First-principles data

Crystal; System; Theory; Quadrupole coupling eQVzz/h of ⁷³Ge [MHz]; Net spin on the atom (in its Voronoi cell) [electrons]
argutite (GeO2); oxygen–germanium divacancy (V(O)–V(Ge)), charge -1, spin 1/2, about Cs symmetry, nucleus: Ge with 6 O at 1.87 to 1.95 Å, 3.36 Å from the atom with the most spin; DD-PBE0 on HSE06 geometries; 17.6; 0.000